DFT results

According to rev-vdW-DF2, the reaction Ru(C2H5)Cp(CO)2* → Ru(C2H5)(CO)2* + (Cp)* on Ru(10-15) precovered with 8.9 O per nm² (1.69 nm² cell) (remark: this method missed its lab check on clean surfaces' barriers; the layer has a lower arrangement that the search missed; the layer rearranges into a higher form than its reference, and a lower one may exist; the search may have missed a lower arrangement of the layer; DFT didn't follow the whole path; it binds differently on the clean surface; the clean surface's value is doubtful) has an energy of the transition state less that on the clean surface, both relative to the gas of 2.65 eV.

According to optB88-vdW//rev-vdW-DF2, the reaction SiH₃CH₃* → CH₃* + SiH₃* on Ni/Si-terminated NiSi(111) precovered with 1.9 (Cp) per nm² (1.54 nm² cell) (remark: the same calculation in rev-vdW-DF2 missed its lab check on clean surfaces' barriers; the clean surface was searched harder than the layer; only an estimate, as no saddle converged; the clean surface's cell may differ in width; it binds differently on the clean surface) has an energy of the transition state less that on the clean surface, both relative to the gas of -0.39 eV.

According to r2SCAN+rVV10//rev-vdW-DF2, the elementary step Co(CO)₃(NO)* ⟶ Co(CO)₂(NO)* + CO* on CoSi₂(111) (Si termination) precovered with 3.6 CO/nm² (1.12 nm² cell) (remark: the same calculation in rev-vdW-DF2 missed its lab check on clean surfaces' barriers; it binds differently on the clean surface; the clean surface's value is doubtful) has an energy of the transition state less that on the clean surface, both relative to the gas of -0.29 eV.

At the rev-vdW-DF2 level, dissociation of adsorbed SiH₂Cl₂ into SiH₂Cl* and Cl* on the Co/Si-terminated (100) surface of CoSi at an EtCp precoverage of 1.9 nm⁻² (1.56 nm² cell) (remark: this method missed its lab check on clean surfaces' barriers; the barrier may be too high, as the path starts above the reactants' lowest state; the clean surface's value is doubtful; the clean surface's cell may differ in width) shows an energy of the transition state less that on the clean surface, both relative to the gas of 0.14 eV.

According to RPBE//rev-vdW-DF2, the reaction TiCpCl3* → TiCl3* + (Cp)* on Si-terminated C54-TiSi2(111) precovered with 3.3 (Cp) per nm² (1.82 nm² cell) (remark: only an estimate, as no saddle converged; the clean surface's cell may differ in width) has an energy of the transition state less that on the clean surface, both relative to the gas of 1.54 eV.

According to rev-vdW-DF2, the elementary step RhCl(PF₃)₂* → Rh(PF₃)₂* + Cl* on CH₃-covered Rh(211) with 7.9 preadsorbed CH₃ per nm² (1.78 nm² cell) (remark: this method missed its lab check on clean surfaces' barriers; the barrier may be too high, as the path starts above the reactants' lowest state; the saddle has no imaginary mode on a rigid slab; the layer rearranges into a higher form than its reference, and a lower one may exist; the search may have missed a lower arrangement of the layer; the clean surface's value is doubtful) has an energy of the transition state less that on the clean surface, both relative to the gas of 3.82 eV.

According to RPBE//rev-vdW-DF2, the reaction OH* → H* + O* on Si-terminated Mo₃Si(110) precovered with 17.7 O per nm² (1.35 nm² cell) (remark: the layer has a lower arrangement that the search missed; the barrier may be too high, as the path starts above the reactants' lowest state; the surface itself rearranges; counts from the reactant's rearranged layer; the top may be too high, as its layer is in a higher form than the reactant's; may include a further rebuilding of the surface) has an energy of the transition state less that on the clean surface, both relative to the gas of -0.05 eV.

At the rev-vdW-DF2 level, the reaction CH* → C* + H* on Ir(111) precovered with 9.7 O per nm² (1.03 nm² cell) (remark: this method missed its lab check on clean surfaces' barriers; the barrier may be too high, as the path starts above the reactants' lowest state; the layer rearranges into a higher form than its reference, and a lower one may exist; the search may have missed a lower arrangement of the layer) shows an energy of the transition state less that on the clean surface, both relative to the gas of 1.64 eV.

According to optB88-vdW//rev-vdW-DF2, the reaction Al(CH3)2Cl* → Al(CH3)2* + Cl* on Al-terminated Al3Ti(110) precovered with 8.6 Br per nm² (1.4 nm² cell) (remark: the same calculation in rev-vdW-DF2 missed its lab check on clean surfaces' barriers; the layer has a lower arrangement that the search missed; the surface itself rearranges; counts from the reactant's rearranged layer; the top may be too high, as its layer is in a higher form than the reactant's; may include a further rebuilding of the surface; it binds differently on the clean surface; the clean surface's value is doubtful) has an energy of the transition state less that on the clean surface, both relative to the gas of 2.09 eV.

At the rev-vdW-DF2 level, HCN(ads) → CH(ads) + N(ads) on tetragonal WSi₂(112) (Si termination, N precoverage 12.1 nm⁻²) (1.24 nm² cell) (remark: this method missed its lab check on clean surfaces' barriers; the layer has a lower arrangement that the search missed; the barrier may be too high, as the path starts above the reactants' lowest state; the saddle has no imaginary mode on a rigid slab; the surface itself rearranges; counts from the reactant's rearranged layer; the top may be too high, as its layer is in a higher form than the reactant's; may include a further rebuilding of the surface; a lower path, on which other bonds change too, may exist; the barrier may be too low, as DFT didn't follow the whole path) shows an energy of the transition state less that on the clean surface, both relative to the gas of 0.36 eV.

According to r2SCAN+rVV10//rev-vdW-DF2, Al(CH₃)₂Cl* → Al(CH₃)Cl* + CH₃* on θ-CuAl₂(001) (Al-terminated) with 2.2 dmap/nm² preadsorbed (1.83 nm² cell, dmap: 1-dimethylamino-2-propoxide) (remark: the same calculation in rev-vdW-DF2 missed its lab check on clean surfaces' barriers; the surface itself rearranges; the layer rearranges into a higher form than its reference, and a lower one may exist; getting through the layer probably has a higher barrier; it binds differently on the clean surface; the clean surface's cell may differ in width) has an energy of the transition state less that on the clean surface, both relative to the gas of 0.64 eV.

At the rev-vdW-DF2 level, the SiH₃Cl* → SiH₃* + Cl* elementary reaction on Si-terminated NiSi₂ ((111) facet) with an Cl precoverage of 9.5 per nm² (1.15 nm² cell) (remark: this method missed its lab check on clean surfaces' barriers; the surface itself rearranges; the layer rearranges into a higher form than its reference, and a lower one may exist; it binds differently on the clean surface) shows an energy of the transition state less that on the clean surface, both relative to the gas of 2.45 eV.

According to RPBE//rev-vdW-DF2, the reaction Ni(CH2CHCH2)2* → Ni(CH2CHCH2)* + CH2CHCH2* on Ni-terminated δ-Ni2Si(100) (axes b < a < c) precovered with 13.4 Si per nm² (1.05 nm² cell) (remark: the surface itself rearranges; the clean surface was searched harder than the layer; it binds differently on the clean surface) has an energy of the transition state less that on the clean surface, both relative to the gas of -0.17 eV.

At the r2SCAN+rVV10//rev-vdW-DF2 level, the formation of CH₃CH(CH₂)OH* and H* from CH₃CH(CH₃)OH* on the Mo(110) slab with EtCp preadsorbed at a surface density of 2.3 nm⁻² (1.75 nm² cell) (remark: the same calculation in rev-vdW-DF2 missed its lab check on clean surfaces' barriers; the clean surface's cell may differ in width) shows an energy of the transition state less that on the clean surface, both relative to the gas of 0.71 eV.

According to RPBE//rev-vdW-DF2, the reaction Al(C2H5)3* → Al(C2H5)2* + C2H5* on Al-terminated γ-TiAl(110) precovered with 8.8 Cl per nm² (1.37 nm² cell) (remark: the surface itself rearranges; counts from the reactant's rearranged layer; the top may be too high, as its layer is in a higher form than the reactant's; the search may have missed a lower arrangement of the layer; may include a further rebuilding of the surface; the layer is metastable; it binds differently on the clean surface) has an energy of the transition state less that on the clean surface, both relative to the gas of 0.87 eV.

According to optB88-vdW//rev-vdW-DF2, the reaction Pt(PF3)2* → Pt(PF3)* + PF3* on Si-terminated PtSi(011) (axes b < a < c) precovered with 10.1 Si per nm² (1.58 nm² cell) (remark: the same calculation in rev-vdW-DF2 missed its lab check on clean surfaces' barriers; it binds differently on the clean surface) has an energy of the transition state less that on the clean surface, both relative to the gas of -0.72 eV.

At the optB88-vdW//rev-vdW-DF2 level, the cleavage of AlH(CH₃)₂* into Al(CH₃)₂* and H* on the (110) face of Al/Ni-terminated NiAl predosed with 2.4 acac per square nanometre (1.64 nm² cell, acac: acetylacetonate) (remark: the same calculation in rev-vdW-DF2 missed its lab check on clean surfaces' barriers; the clean surface's cell may differ in width) shows an energy of the transition state less that on the clean surface, both relative to the gas of 0.04 eV.

According to optB88-vdW//rev-vdW-DF2, the reaction SiH3CH3* → CH3* + SiH3* on Si-terminated NbSi2(10-12) precovered with 7.8 CH3 per nm² (1.53 nm² cell) (remark: the same calculation in rev-vdW-DF2 missed its lab check on clean surfaces' barriers; the barrier may be far too high, as the path may not begin at the reactant's lowest pose; the surface itself rearranges; the layer rearranges into a higher form than its reference, and a lower one may exist; may include a further rebuilding of the surface; the clean surface was searched harder than the layer; only an estimate, as no saddle converged; it binds differently on the clean surface) has an energy of the transition state less that on the clean surface, both relative to the gas of 0.85 eV.

At the optB88-vdW//rev-vdW-DF2 level, HCl* → Cl* + H*, IrAl(110), Al/Ir-terminated, 7.8 Cl·nm⁻² pre-adsorbed (1.02 nm² cell) (remark: the same calculation in rev-vdW-DF2 missed its lab check on clean surfaces' barriers; the barrier may be too high, as the path starts above the reactants' lowest state; the layer rearranges into a higher form than its reference, and a lower one may exist; the clean surface's value is doubtful) shows an energy of the transition state less that on the clean surface, both relative to the gas of 0.89 eV.

At the optB88-vdW//rev-vdW-DF2 level, the reaction Ru(C6H6)* → Ru(cyclo[CCHCHCHCHCH])* + H* on Ru/Si-terminated CsCl-type RuSi(110) precovered with 14.4 Si per nm² (0.97 nm² cell) (remark: the same calculation in rev-vdW-DF2 missed its lab check on clean surfaces' barriers; the surface itself rearranges; the barrier may be too low, as DFT didn't follow the whole path; it binds differently on the clean surface) shows an energy of the transition state less that on the clean surface, both relative to the gas of -0.58 eV.

According to optB88-vdW//rev-vdW-DF2, the reaction MoH2Cp2* → MoH2(Cp)* + (Cp)* on Si-terminated tetragonal MoSi2(112) precovered with 4.8 CH3 per nm² (1.65 nm² cell) (remark: the same calculation in rev-vdW-DF2 missed its lab check on clean surfaces' barriers; the surface itself rearranges; the layer rearranges into a higher form than its reference, and a lower one may exist; DFT didn't follow the whole path; it binds differently on the clean surface; the clean surface's value is doubtful) has an energy of the transition state less that on the clean surface, both relative to the gas of 2.27 eV.